Computed values

- RbKIn2Sb2H2 (Pm): PBEsol+D3(BJ) (remark: doubtful: it includes the strain energy of another functional's geometry) energy of mixing from KInSbH and RbInSbH in the R3m structure 0.198 meV/atom